ScRu4Sn6 [I-42m, #121] was studied in GGA-PBEsol, where its ΔE_f equals -0.3 eV per atom.
Ruthenium incorporated on the platinum sublattice (RuPt) in Pt2B [P63/mmc, #194] (substituted fraction x = 1/16) was studied in HSE06 hybrid DFT, where its ΔE_sub equals 0.4 eV.